{"compound": "PdPtOCl2", "space_group": "No. 15", "method": "BLYP", "remark": "doubtful: it includes the strain energy of another functional's geometry", "energy of mixing from Pd2OCl2 and Pt2OCl2 in the I41/amd structure [meV/atom]": -6.127}